compound & space group & system & method & remark & EA [eV] & measured \\
\hline
SbSe2(111) slab & C2/m & terminated by Se over Se and Sb, from the bulk band edges & HSE06 hybrid DFT & - & 4.35 & - \\
LuCuO2(01-12) slab & R-3m & terminated by O over LuCu, from the bulk band edges & HSE06 hybrid DFT & - & 1.63 & - \\
Sr3InP3(101) slab & Pnma & terminated by Sr (out of SrP) over P (out of SrP) and Sr, from the bulk band edges & r2SCAN+rVV10 & - & 1.71 & - \\
Ta3O7F(100) slab & Cmmm & terminated by 2 O over Ta3O3F, from the bulk band edges & r2SCAN meta-GGA & - & 5.25 & - \\
Sr2ZnN2 & I4/mmm & (101) surface, ending in Sr over N, from the bulk band edges & HSE06 hybrid DFT & - & 0.50 & - \\
Rb2HfF6 (rubidium hexafluorohafnate) & P-3m1 & (01-11) slab, terminated by 2 F over F, from the bulk band edges & r2SCAN meta-GGA & - & 1.17 & - \\
ordered ZnSe0.875S0.125(100) slab & F-43m & terminated by half a layer of Zn over Se3S, from the bulk band edges & HSE06 hybrid DFT & - & 3.48 & - \\
21R-SiC & R3m & (10-11) surface, ending in C over Si, C, Si and C, from the bulk band edges & r2SCAN meta-GGA & - & 3.72 & SiC (phase not stated): electron affinity 4 eV \\
Ba4RhO6(10-11) slab & R-3c & terminated by Ba over 2 O, from the bulk band edges & HSE06 hybrid DFT & - & 2.59 & - \\
Cs2SiAs2(010) slab & Ibam & terminated by Cs over As, from the bulk band edges & HSE06 hybrid DFT & - & 0.53 & - \\
TiVO4(010) slab & C2/m & terminated by TiVO4 over TiVO4, from the bulk band edges & HSE06 hybrid DFT & - & 4.22 & - \\
gamma-barium metaphosphate(001) slab & - & terminated by O over P, from the bulk band edges & HSE06 hybrid DFT & - & 2.19 & - \\
BaSrCuO3(100) slab & C2/m & terminated by BaSrO2 over Cu2O2, from the bulk band edges & HSE06 hybrid DFT & - & 0.71 & - \\
Ag2CuTaTe4(110) slab & P-42m & terminated by half a layer of Ag2Te2 over CuTaTe2, from the bulk band edges & r2SCAN+rVV10 & - & 3.13 & - \\
Ba2TiSi2O8(100) slab & P4bm & terminated by O over Ba, from the bulk band edges & r2SCAN meta-GGA & - & 2.16 & - \\
K3GaTe3(100) slab & P2_1/c & terminated by KTe over K, from the bulk band edges & r2SCAN+rVV10 & - & 2.34 & - \\
ordered Ca3As1.5P0.5(10-1) slab & P2_1/c & terminated by 2 Ca over Ca, from the bulk band edges & HSE06 hybrid DFT & - & 1.94 & - \\
Heusler Ru2CrGe(111) slab & - & terminated by half a layer of Ge over Ru, from the bulk band edges & r2SCAN meta-GGA & - & 4.02 & - \\
NaHSO4·H2O(010) slab & Cc & terminated by HO over H, from the bulk band edges & HSE06 hybrid DFT & - & 1.21 & - \\
Ba2BiInS5(100) slab & Cmc2_1 & terminated by Ba2BiInS5 over Ba2BiInS5, from the bulk band edges & HSE06 hybrid DFT & - & 3.00 & - \\
MgZn2S3(110) slab & Cmc2_1 & terminated by MgZnS2 over Zn2S2, from the bulk band edges & HSE06 hybrid DFT & - & 2.92 & - \\
half-Heusler YPdSb(111) slab & F-43m & terminated by Sb over Pd, from the bulk band edges & r2SCAN meta-GGA & - & 4.72 & - \\
orthorhombic SiSe2 & Ibam & (010) surface, ending in Se over Si, from the bulk band edges & r2SCAN+rVV10 & - & 3.86 & - \\
GdTi2O5 & Pbam & (100) surface, ending in 2 O over Gd, from the bulk band edges & r2SCAN+U & - & 2.65 & - \\
graţianite (Bi2MnS4) & - & (31-2) slab, terminated by S over Bi, S and BiS2, from the bulk band edges & HSE06 hybrid DFT & - & 3.34 & - \\
Cu2ZnSiSe3S & Cm & (110) surface, ending in half a plane of Zn over Se, from the bulk band edges & r2SCAN meta-GGA & - & 3.97 & - \\
CuSb6O8(SO4)2 & P-1 & (01-1) surface, ending in O over OS, from the bulk band edges & HSE06 hybrid DFT & - & 4.82 & - \\
CoPO3F·3H2O(101) slab & P-1 & terminated by 2 H (out of OH2) over O, FH, O (out of OH2) and OH, from the bulk band edges & r2SCAN+U+rVV10 & - & 2.70 & - \\
CaFe2Sb2(PO4)6(0001) slab & R-3 & terminated by Fe over 3 O, from the bulk band edges & r2SCAN+U & - & 5.21 & - \\
ordered BaTe0.5Se2.5(110) slab & Cm & terminated by Se over BaSe2, from the bulk band edges & HSE06 hybrid DFT & - & 4.15 & - \\
Cd2ZnSe3 & Imm2 & (132) surface, ending in Se over Cd2ZnSe, from the bulk band edges & r2SCAN+rVV10 & - & 4.70 & - \\
thortveitite-type erbium disilicate(010) slab & - & terminated by Er over 2 O, from the bulk band edges & HSE06 hybrid DFT & 4f levels left out & -0.13 & - \\